Relaxed structures from a DFT study of atomic Cl adsorbed on Ni/Si-terminated NiSi(111) precovered with 5.2 I per nm²

They can include metastable forms and reference structures, such as a clean host or a free molecule. Learned potentials proposed many of the starting structures, and made any amorphous part.

A slab (ClI6Ni42Si48), relaxed in rev-vdW-DF2 with the first 51 atoms held:
97
Lattice="12.2077 0 0 -3.6401 9.4845 0 0 0 25" pbc="T T F"
Si 10.925 0.632 6
Si 5.643 3.794 6
Si 0.36 6.955 6
Ni 10.224 2.833 6.214
Ni 4.942 5.995 6.214
Ni -0.341 9.156 6.214
Si 5.426 0.475 6.349
Si 0.144 3.637 6.349
Si 7.069 6.798 6.349
Si 1.746 1.488 6.425
Si 8.671 4.65 6.425
Si 3.389 7.811 6.425
Ni 3.874 2.291 6.56
Ni -1.409 5.453 6.56
Ni 5.516 8.614 6.56
Si 8.455 1.331 6.774
Si 3.172 4.492 6.774
Si -2.11 7.654 6.774
Ni 6.365 2.25 7.511
Ni 1.083 5.412 7.511
Ni 8.008 8.573 7.511
Ni -0.119 1.743 7.78
Ni 6.806 4.905 7.78
Ni 1.523 8.066 7.78
Si 9.998 2.662 8.517
Si 4.716 5.824 8.517
Si -0.567 8.985 8.517
Ni 2.372 1.702 8.731
Ni 9.297 4.863 8.731
Ni 4.015 8.025 8.731
Si 6.102 0.357 8.942
Si 4.499 2.505 8.866
Si 0.82 3.518 8.942
Si -0.783 5.667 8.866
Si 7.745 6.68 8.942
Si 6.142 8.828 8.866
Ni 8.229 1.16 9.077
Ni 2.947 4.321 9.077
Ni -2.336 7.483 9.077
Si 0.603 0.2 9.291
Si 7.528 3.361 9.291
Si 2.246 6.522 9.291
Ni 10.721 1.119 10.028
Ni 5.438 4.28 10.028
Ni 0.156 7.441 10.028
Ni 4.236 0.612 10.296
Ni -1.046 3.773 10.296
Ni 5.879 6.934 10.296
Si 2.147 1.531 11.033
Si 9.072 4.692 11.033
Si 3.789 7.854 11.033
Ni 6.715 0.586 11.204
Ni 1.456 3.755 11.233
Ni 8.338 6.89 11.281
Si 8.852 1.376 11.406
Si 5.154 2.389 11.429
Si 3.583 4.57 11.384
Si -0.12 5.56 11.402
Si -1.713 7.715 11.412
Si 6.806 8.713 11.414
Ni 0.395 0.037 11.585
Ni 7.308 3.156 11.554
Ni 2.022 6.379 11.619
Si -0.3 2.239 11.79
Si 6.558 5.378 11.831
Si 1.324 8.572 11.781
Ni 2.824 0.005 12.665
Ni 9.722 3.134 12.693
Ni 4.463 6.327 12.668
Ni 3.287 2.622 12.834
Ni -2.011 5.787 12.78
Ni 4.926 8.963 12.832
Si 6.538 0.306 13.544
Ni 5.766 2.554 13.604
Si 1.255 3.48 13.58
Ni 0.41 5.656 13.597
Ni 7.421 8.848 13.591
Si 8.185 6.614 13.657
Si 7.852 3.536 13.881
Si 9.588 1.144 13.975
Ni -0.483 1.911 14.002
Si 4.141 4.355 14.008
Si 2.531 6.169 14.007
Si -1.085 7.504 13.998
Ni 1.136 8.157 13.953
Si -2.689 9.435 14.045
Ni 6.332 5.147 14.099
Si 4.209 0.979 14.255
Si -1.15 4.179 14.281
Si 5.825 7.41 14.305
I 8.299 1.941 16.175
Cl 3.934 1.026 16.331
I 0.457 1.36 16.34
I 2.24 7.435 16.271
I 5.22 4.399 16.414
I -1.497 4.934 16.666
I 6.092 8.037 16.751

A slab (ClI6Ni42Si48), relaxed in rev-vdW-DF2 with the first 51 atoms held:
97
Lattice="12.2077 0 0 -3.6401 9.4845 0 0 0 25" pbc="T T F"
Si 10.925 0.632 6
Si 5.643 3.794 6
Si 0.36 6.955 6
Ni 10.224 2.833 6.214
Ni 4.942 5.995 6.214
Ni -0.341 9.156 6.214
Si 5.426 0.475 6.349
Si 0.144 3.637 6.349
Si 7.069 6.798 6.349
Si 1.746 1.488 6.425
Si 8.671 4.65 6.425
Si 3.389 7.811 6.425
Ni 3.874 2.291 6.56
Ni -1.409 5.453 6.56
Ni 5.516 8.614 6.56
Si 8.455 1.331 6.774
Si 3.172 4.492 6.774
Si -2.11 7.654 6.774
Ni 6.365 2.25 7.511
Ni 1.083 5.412 7.511
Ni 8.008 8.573 7.511
Ni -0.119 1.743 7.78
Ni 6.806 4.905 7.78
Ni 1.523 8.066 7.78
Si 9.998 2.662 8.517
Si 4.716 5.824 8.517
Si -0.567 8.985 8.517
Ni 2.372 1.702 8.731
Ni 9.297 4.863 8.731
Ni 4.015 8.025 8.731
Si 6.102 0.357 8.942
Si 4.499 2.505 8.866
Si 0.82 3.518 8.942
Si -0.783 5.667 8.866
Si 7.745 6.68 8.942
Si 6.142 8.828 8.866
Ni 8.229 1.16 9.077
Ni 2.947 4.321 9.077
Ni -2.336 7.483 9.077
Si 0.603 0.2 9.291
Si 7.528 3.361 9.291
Si 2.246 6.522 9.291
Ni 10.721 1.119 10.028
Ni 5.438 4.28 10.028
Ni 0.156 7.441 10.028
Ni 4.236 0.612 10.296
Ni -1.046 3.773 10.296
Ni 5.879 6.934 10.296
Si 2.147 1.531 11.033
Si 9.072 4.692 11.033
Si 3.789 7.854 11.033
Ni 6.712 0.6 11.242
Ni 8.364 6.899 11.179
Ni 1.43 3.739 11.253
Si 8.855 1.374 11.404
Si 5.153 2.406 11.408
Si 3.575 4.564 11.422
Si -0.124 5.552 11.42
Si -1.705 7.685 11.405
Si 6.81 8.704 11.464
Ni -3.249 9.468 11.53
Ni 7.306 3.214 11.634
Ni 2.03 6.346 11.561
Si -0.341 2.21 11.83
Si 6.61 5.411 11.785
Si 1.326 8.557 11.778
Ni 9.748 3.156 12.613
Ni -0.873 9.436 12.689
Ni 3.291 2.66 12.815
Ni -2.009 5.824 12.831
Ni 4.423 6.274 12.804
Ni 4.909 8.921 12.82
Si 8.213 6.732 13.536
Si 6.515 0.274 13.606
Ni 5.715 2.455 13.614
Si 1.282 3.452 13.61
Ni 0.486 5.676 13.611
Ni 7.385 8.915 13.671
Si 0.884 0.3 13.849
Si 9.48 1.189 13.981
Si 7.841 2.967 14.036
Ni 6.496 5.035 13.968
Si 2.526 6.493 13.986
Ni 1.051 8.251 13.951
Ni -0.567 1.981 14.075
Si 4.3 4.277 14.138
Si -1.074 7.442 14.148
Si -1.105 4.215 14.179
Si 4.065 1.02 14.271
Si 5.862 7.317 14.29
Cl 3.407 1.13 16.246
I 7.578 4.331 16.248
I 2.178 7.987 16.265
I -0.922 3.15 16.528
I 3.607 4.504 16.577
I -1.904 7.408 16.557
I 5.969 7.957 16.723

A slab (ClI6Ni42Si48), relaxed in rev-vdW-DF2 with the first 51 atoms held:
97
Lattice="12.2077 0 0 -3.6401 9.4845 0 0 0 25" pbc="T T F"
Si 10.925 0.632 6
Si 5.643 3.794 6
Si 0.36 6.955 6
Ni 10.224 2.833 6.214
Ni 4.942 5.995 6.214
Ni -0.341 9.156 6.214
Si 5.426 0.475 6.349
Si 0.144 3.637 6.349
Si 7.069 6.798 6.349
Si 1.746 1.488 6.425
Si 8.671 4.65 6.425
Si 3.389 7.811 6.425
Ni 3.874 2.291 6.56
Ni -1.409 5.453 6.56
Ni 5.516 8.614 6.56
Si 8.455 1.331 6.774
Si 3.172 4.492 6.774
Si -2.11 7.654 6.774
Ni 6.365 2.25 7.511
Ni 1.083 5.412 7.511
Ni 8.008 8.573 7.511
Ni -0.119 1.743 7.78
Ni 6.806 4.905 7.78
Ni 1.523 8.066 7.78
Si 9.998 2.662 8.517
Si 4.716 5.824 8.517
Si -0.567 8.985 8.517
Ni 2.372 1.702 8.731
Ni 9.297 4.863 8.731
Ni 4.015 8.025 8.731
Si 6.102 0.357 8.942
Si 4.499 2.505 8.866
Si 0.82 3.518 8.942
Si -0.783 5.667 8.866
Si 7.745 6.68 8.942
Si 6.142 8.828 8.866
Ni 8.229 1.16 9.077
Ni 2.947 4.321 9.077
Ni -2.336 7.483 9.077
Si 0.603 0.2 9.291
Si 7.528 3.361 9.291
Si 2.246 6.522 9.291
Ni 10.721 1.119 10.028
Ni 5.438 4.28 10.028
Ni 0.156 7.441 10.028
Ni 4.236 0.612 10.296
Ni -1.046 3.773 10.296
Ni 5.879 6.934 10.296
Si 2.147 1.531 11.033
Si 9.072 4.692 11.033
Si 3.789 7.854 11.033
Ni 6.696 0.559 11.24
Ni 1.432 3.744 11.194
Ni 8.365 6.905 11.251
Si 8.85 1.366 11.406
Si 3.568 4.518 11.409
Si -1.699 7.742 11.379
Si 6.798 8.723 11.392
Si 5.158 2.382 11.462
Ni 7.319 3.147 11.529
Si -0.124 5.549 11.473
Ni 2.013 6.307 11.55
Ni 0.383 0.05 11.602
Si -0.306 2.254 11.8
Si 6.602 5.362 11.813
Si 1.288 8.544 11.809
Ni 2.816 0.04 12.681
Ni 9.719 3.112 12.695
Ni 4.446 6.277 12.672
Ni -1.996 5.804 12.811
Ni 4.909 8.987 12.812
Ni 3.269 2.665 12.856
Si 6.545 0.363 13.639
Ni 5.779 2.6 13.646
Si 1.226 3.502 13.557
Si 8.185 6.603 13.592
Ni 7.381 8.833 13.574
Ni 0.458 5.749 13.717
Si 2.571 6.767 13.763
Si 7.837 3.464 13.872
Ni -0.526 1.895 13.988
Si -1.159 7.58 13.97
Ni 1.065 8.363 14.05
Si -2.74 9.45 14.028
Si 9.512 1.119 14.131
Si 4.229 4.324 14.078
Ni 6.368 5.144 14.058
Si 5.822 7.375 14.178
Si 4.189 1.124 14.338
Si -1.182 4.179 14.291
Cl 3.18 4.751 15.921
I 0.485 1.241 16.321
I 0.234 7.243 16.263
I 8.519 0.901 16.494
I 6.135 6.511 16.547
I 10.057 4.415 16.618
I 4.347 1.543 16.818

A slab (ClI6Ni42Si48), relaxed in rev-vdW-DF2 with the first 51 atoms held:
97
Lattice="12.2077 0 0 -3.6401 9.4845 0 0 0 25" pbc="T T F"
Si 10.925 0.632 6
Si 5.643 3.794 6
Si 0.36 6.955 6
Ni 10.224 2.833 6.214
Ni 4.942 5.995 6.214
Ni -0.341 9.156 6.214
Si 5.426 0.475 6.349
Si 0.144 3.637 6.349
Si 7.069 6.798 6.349
Si 1.746 1.488 6.425
Si 8.671 4.65 6.425
Si 3.389 7.811 6.425
Ni 3.874 2.291 6.56
Ni -1.409 5.453 6.56
Ni 5.516 8.614 6.56
Si 8.455 1.331 6.774
Si 3.172 4.492 6.774
Si -2.11 7.654 6.774
Ni 6.365 2.25 7.511
Ni 1.083 5.412 7.511
Ni 8.008 8.573 7.511
Ni -0.119 1.743 7.78
Ni 6.806 4.905 7.78
Ni 1.523 8.066 7.78
Si 9.998 2.662 8.517
Si 4.716 5.824 8.517
Si -0.567 8.985 8.517
Ni 2.372 1.702 8.731
Ni 9.297 4.863 8.731
Ni 4.015 8.025 8.731
Si 6.102 0.357 8.942
Si 4.499 2.505 8.866
Si 0.82 3.518 8.942
Si -0.783 5.667 8.866
Si 7.745 6.68 8.942
Si 6.142 8.828 8.866
Ni 8.229 1.16 9.077
Ni 2.947 4.321 9.077
Ni -2.336 7.483 9.077
Si 0.603 0.2 9.291
Si 7.528 3.361 9.291
Si 2.246 6.522 9.291
Ni 10.721 1.119 10.028
Ni 5.438 4.28 10.028
Ni 0.156 7.441 10.028
Ni 4.236 0.612 10.296
Ni -1.046 3.773 10.296
Ni 5.879 6.934 10.296
Si 2.147 1.531 11.033
Si 9.072 4.692 11.033
Si 3.789 7.854 11.033
Ni 6.717 0.59 11.192
Ni 1.44 3.743 11.249
Ni 8.338 6.873 11.254
Si 8.855 1.371 11.397
Si 5.16 2.396 11.43
Si 3.581 4.576 11.382
Si -0.133 5.562 11.393
Si -1.714 7.694 11.411
Si 6.812 8.706 11.452
Ni -3.238 9.473 11.528
Ni 7.313 3.159 11.564
Ni 2.023 6.369 11.6
Si -0.321 2.206 11.818
Si 6.557 5.388 11.833
Si 1.339 8.567 11.777
Ni 9.718 3.143 12.673
Ni 4.467 6.345 12.672
Ni -0.831 9.436 12.713
Ni 3.292 2.632 12.809
Ni -2.018 5.841 12.835
Ni 4.923 8.977 12.837
Si 6.516 0.295 13.528
Ni 5.763 2.559 13.616
Si 1.276 3.455 13.589
Ni 0.452 5.67 13.571
Ni 7.442 8.921 13.633
Si 8.179 6.677 13.658
Si 0.919 0.315 13.852
Si 7.849 3.614 13.855
Si 9.555 1.162 13.983
Si 4.142 4.375 14.002
Si 2.55 6.239 14.008
Ni 1.156 8.184 13.956
Ni -0.539 1.998 14.073
Ni 6.319 5.197 14.1
Si -1.022 7.461 14.125
Si -1.104 4.222 14.18
Si 4.166 1.002 14.26
Si 5.835 7.46 14.331
I 8.062 1.966 16.102
Cl 3.626 1.179 16.276
I 2.198 7.505 16.296
I 5.194 4.494 16.428
I -1.933 7.454 16.518
I -0.73 3.38 16.562
I 6.088 8.147 16.77

A slab (I6Ni42Si48), relaxed in rev-vdW-DF2 with the first 51 atoms held:
96
Lattice="12.2077 0 0 -3.6401 9.4845 0 0 0 25" pbc="T T F"
Si 10.925 0.632 6
Si 5.643 3.794 6
Si 0.36 6.955 6
Ni 10.224 2.833 6.214
Ni 4.942 5.995 6.214
Ni -0.341 9.156 6.214
Si 5.426 0.475 6.349
Si 0.144 3.637 6.349
Si 7.069 6.798 6.349
Si 1.746 1.488 6.425
Si 8.671 4.65 6.425
Si 3.389 7.811 6.425
Ni 3.874 2.291 6.56
Ni -1.409 5.453 6.56
Ni 5.516 8.614 6.56
Si 8.455 1.331 6.774
Si 3.172 4.492 6.774
Si -2.11 7.654 6.774
Ni 6.365 2.25 7.511
Ni 1.083 5.412 7.511
Ni 8.008 8.573 7.511
Ni -0.119 1.743 7.78
Ni 6.806 4.905 7.78
Ni 1.523 8.066 7.78
Si 9.998 2.662 8.517
Si 4.716 5.824 8.517
Si -0.567 8.985 8.517
Ni 2.372 1.702 8.731
Ni 9.297 4.863 8.731
Ni 4.015 8.025 8.731
Si 6.102 0.357 8.942
Si 4.499 2.505 8.866
Si 0.82 3.518 8.942
Si -0.783 5.667 8.866
Si 7.745 6.68 8.942
Si 6.142 8.828 8.866
Ni 8.229 1.16 9.077
Ni 2.947 4.321 9.077
Ni -2.336 7.483 9.077
Si 0.603 0.2 9.291
Si 7.528 3.361 9.291
Si 2.246 6.522 9.291
Ni 10.721 1.119 10.028
Ni 5.438 4.28 10.028
Ni 0.156 7.441 10.028
Ni 4.236 0.612 10.296
Ni -1.046 3.773 10.296
Ni 5.879 6.934 10.296
Si 2.147 1.531 11.033
Si 9.072 4.692 11.033
Si 3.789 7.854 11.033
Ni 6.732 0.59 11.219
Ni 1.429 3.745 11.244
Ni 8.361 6.897 11.185
Si 8.866 1.381 11.405
Si 5.166 2.398 11.406
Si 3.573 4.57 11.403
Si -0.132 5.554 11.422
Si -1.711 7.691 11.397
Si 6.812 8.702 11.453
Ni -3.256 9.474 11.526
Ni 7.317 3.212 11.615
Ni 2.021 6.362 11.583
Si -0.339 2.216 11.828
Si 6.601 5.407 11.801
Si 1.325 8.573 11.809
Ni 9.746 3.167 12.619
Ni -0.861 9.443 12.679
Ni 3.297 2.648 12.795
Ni -2.023 5.845 12.849
Ni 4.418 6.282 12.793
Ni 4.929 8.927 12.814
Si 8.184 6.732 13.54
Si 6.57 0.301 13.573
Ni 5.745 2.502 13.602
Si 1.292 3.492 13.601
Ni 0.445 5.696 13.619
Ni 7.387 8.932 13.661
Si 0.886 0.323 13.844
Si 9.478 1.205 13.993
Si 7.862 3.033 14.036
Ni 6.437 5.061 13.989
Si 2.518 6.368 13.99
Ni 1.105 8.258 14.021
Ni -0.558 2.007 14.078
Si -1.068 7.503 14.104
Si 4.188 1.011 14.204
Si -1.131 4.229 14.188
Si 4.242 4.256 14.173
Si 5.848 7.345 14.301
I 7.609 4.449 16.238
I 2.063 7.569 16.346
I -0.941 3.202 16.544
I -1.928 7.875 16.505
I 3.593 3.823 16.627
I 5.861 7.964 16.744
